DFT results

* K2Ga2As3 (space group P2_1/c), +0.75% uniaxial strain along [100]: r2SCAN+SOC hole conductivity effective mass (directional harmonic mean) 0.404 m₀
* WMoAs2Br2 (space group P3m1), -2% biaxial strain in the (0001) plane: r2SCAN+D3(BJ) hole conductivity effective mass (directional harmonic mean) 1.624 m₀
* Li2SnGeS4 (space group Cm), -1% biaxial strain in the (100) plane: LDA (remark: doubtful) hole conductivity effective mass (directional harmonic mean) 0.594 m₀
* calcite-type FeBO3: PBEsol hole conductivity effective mass (directional harmonic mean) 0.860 m₀, maximum site-projected spin moment 3.805 Bohr magnetons; vs experiment: ordered moment 4.7 μB (for Fe, 77 K)
* Na2ZnBr4 (space group Cmmm): PBEsol (remark: doubtful) hole conductivity effective mass (directional harmonic mean) 1.139 m₀
* Pb5Te2I6 (space group C2/m): SCAN hole conductivity effective mass (directional harmonic mean) 1.196 m₀
* Rb2KCu3As2 (space group R-3m): vdW-DF3-opt2 hole conductivity effective mass (directional harmonic mean) 0.927 m₀
* C5H9Br4Hg2NO2 (space group P1), on the lattice of C5H9Cl4Hg2NO2: rVV10 hole conductivity effective mass (directional harmonic mean) 1.205 m₀